First-principles data

WCoPt in Imm2, no. 44 was studied in PBEsol, where its lowest zone-center optical phonon frequency (negative if imaginary) equals 123.5 1/cm.
The neutral Vac_{S} defect in TiSn₃S₆Se₂ in R3̄m, no. 166 (24-atom supercell) was studied in HSE06, where its calculated largest eigenvalue gap in the neighborhood of the Fermi level equals 0.473 eV and its calculated E_gap (HOMO-LUMO) equals 0.473 eV.
CaIrO₄(010) surface in P2₁/c, no. 14 (7.7 Å thick film) was studied in PBEsol, where its net magnetic moment μ equals 0.12 Bohr magnetons per atom.
The Hg_{Tl} defect in Tl₂SnF₂Cl₄ in C2/m, no. 12 (substitution level 1/8) was studied in r²SCAN+rVV10, where its lattice parameter a equals 8.908 Å, its unit cell dimension b equals 9.878 Å, its unit-cell edge length c equals 6.605 Å, its average distance from the impurity site to the 2 nearest atoms equals 3.154 Å and its change in cell volume per atom equals -1.276 %.
Within HSE06, the (001) surface of WTiO4 in P21 (15.2 Å film) is found to have an ionization potential (IP) of 6.20 eV.
Within rVV10, a free-standing 2D crystal of Mo₂SSeTe₂ in Cm, no. 8 (layer count 3) is found to have a cleavage energy Ecl of 0.50 J m-2.
BaSrMg₁₂Zn₈ in P6̄m2, no. 187 was studied in r2SCAN, where its volume per atom equals 21.5 Å3/atom.
Within WC, the Lu_{Ba} defect (12-fold site) in Ba₃SrNb₂O₉ in P3̄m1, no. 164 (substitution level 1/9) (remark: doubtful: it includes the strain energy of another functional's geometry) is found to have an energy of substitution of 1.47 eV.
Within PET-OMAD-S (machine-learned potential), Nb₂VRu₆Zn₃ in Immm, no. 71 is found to have a Hill shear modulus of 91.49 GPa, a Young's modulus E in the Hill approximation of 241.9 GPa, a highest Gamma-point phonon wavenumber of the calculated cell of 252.9 1/cm, an excess enthalpy over a mechanical mixture of Fm3̄m NbRu₂Zn and Fm3̄m VRu₂Zn of 2.633 meV atom⁻¹, a polycrystalline Poisson's ratio ν (Hill average) of 0.322 and a vL (polycrystal) of 5.788 km/s.
Within HSE06, CoNiCu₄(112̄0) surface in P3m1, no. 156 (6.2 Å thick film) is found to have a net magnetic moment μ of 0.49 Bohr magnetons per atom.
Within WC, the (100) surface of La2Ni2In in P4/mbm (11.3 Å film) (remark: doubtful: it includes the strain energy of another functional's geometry) is found to have a surface energy γ of 1.38 J m-2.
Within LDA, the Si_{Ge} defect in GaGeSb in P3̄m1, no. 164 (substitution level 1/8) is found to have a N(E) within ~0.4 eV of EF of 0.107 states/eV per atom.
Within HSE06, the Sb_{Mg} defect in layered hexagonal MgMoN₂ (substitution level 1/8) is found to have a calculated largest eigenvalue gap in the neighborhood of the Fermi level of 0.660 eV and a calculated E_gap (HOMO-LUMO) of 0.000 eV.
Within PBEsol+DMFT, Fe2Ge in I4/mmm is found to have a calculated bandgap energy of 0.00 eV.
Within PBEsol, the neutral Vac_{O} defect in RuTlTeO₆ in P312, no. 149 (27-atom supercell) is found to have a N(E) within ~0.4 eV of EF of 0.389 states/eV per atom, a degree of spin polarisation around EF of -16.72 %, a total spin moment per cell of 4.642 Bohr magnetons and a highest spin magnetic moment among all atomic sites of 1.038 Bohr magnetons.
Within HSE06, Ba₃Zn₂Ge₄ in C2/m, no. 12 is found to have a calculated bandgap energy of 0.00 eV.
Within HSE06, Cu substituting for Pd in Nb6VPd in I4/mmm (1 in 4) (remark: doubtful: it includes the strain energy of another functional's geometry) is found to have an energy of substitution of 1.26 eV.
Al substituting for Zn (site 1 of 3) in MgZn5O6 in P-4m2 (1 in 20) was studied in HSE06, where its calculated largest eigenvalue gap in the neighborhood of the Fermi level equals 2.352 eV and its calculated E_gap (HOMO-LUMO) equals 0.000 eV.
The Ge_{In} defect (next to 4 As) in In₂Ga₅P₂As₅ in P1, no. 1 (substitution level 1/4) was studied in r2SCAN, where its lattice parameter a equals 4.042 Å, its unit cell dimension b equals 7.026 Å, its unit-cell edge length c equals 12.15 Å, its average distance from the impurity site to the 4 nearest atoms equals 2.520 Å and its change in cell volume per atom equals -0.230 %.
Within SG4, SrRuPF in P4/nmm (remark: doubtful: it includes the strain energy of another functional's geometry) is found to have a ΔEf of -2.03 eV atom⁻¹.
Ge₆SiC(112̄0) surface in R3m, no. 160 (3.8 Å thick film) was studied in PBEsol, where its calculated bandgap energy equals 0.44 eV.
BaNiSb(001) surface in P2₁3, no. 198 (13.6 Å thick film) was studied in HSE06, where its N(E) within ~0.2 eV of EF equals 0.422 states/eV per atom.
Within BEEF-vdW, the (010) surface of WAlO4 in P21/c (9.0 Å film) (remark: doubtful: it includes the strain energy of another functional's geometry) is found to have a surface energy γ of 0.96 J m-2.
The neutral Vac_{Fe} defect in Sr₃Fe₂O₄Cl₂ in I4/mmm, no. 139 (relative to the pure elements, supercell of 33 atoms) was studied in r2SCAN, where its energy of formation equals -0.07 eV.
A film with its surfaces parallel to the (110) planes of Ta₂WCu (thickness: approx. 9 Å) was studied in PBEsol, where its lattice parameter a equals 4.580 Å, its unit cell dimension b equals 5.970 Å, its avg. NN distance rNN equals 2.667 Å and its vertical distance between the top and bottom atoms equals 6.837 Å.
LuYO₄ in Cm, no. 8 was studied in MACE-MPA-0 (machine-learned potential), where its Hill shear modulus equals 59.75 GPa, its Young's modulus E in the Hill approximation equals 159.4 GPa, its polycrystalline Poisson's ratio ν (Hill average) equals 0.334, its vL (polycrystal) equals 5.795 km/s, its aggregate shear-wave velocity VS equals 2.896 km/s and its ΘD (elastic) equals 414.2 K.
TaAl(110) surface in I4₁/amd, no. 141 (11.1 Å thick film) was studied in r²SCAN+SOC, where its N(E) within ~0.2 eV of EF equals 0.648 states/eV per atom.
Within PBEsol, the (001) surface of NbPtAu in Cmcm (9.2 Å film) is found to have a N(E) within ~0.2 eV of EF of 0.877 states/eV per atom.
Within HSE06+D3(BJ), As substituting for Se in HfSeTe in C2/m (1 in 12) is found to have a N(E) within ~0.4 eV of EF of 0.134 states/eV per atom.
The neutral Pd_{Pt} defect (site 4 of 4) in Pt₉Pd₂Sb in P4/mmm, no. 123 (relative to the pure elements, supercell of 24 atoms) was studied in r²SCAN+D3(BJ)-ATM+SOC (remark: doubtful: it includes the strain energy of another functional's geometry), where its energy of formation equals -0.27 eV.
Within r2SCAN, Y₃AgAl₃Ge₂(101̄0) surface in P6̄2m, no. 189 (18.1 Å thick film) is found to have an avg. NN distance rNN of 2.767 Å, a distance between the top and bottom atomic planes of the slab of 17.06 Å and a shortest interatomic distance of 2.644 Å.
A free-standing 2D crystal of As₂Se₃ in P3̄m1, no. 164 (layer count 2) was studied in MS1, where its E_vac − E_CBM equals 4.51 eV.